- MgZnO$_{2}$ in Pmc2$_{1}$, Br on the O site, an ordered alloy, on the 2a site with 2 Mg + 2 Zn neighbours at a mean 1.98 Å: r2SCAN Bader charge of the Br atom in charge state +1 -0.70 e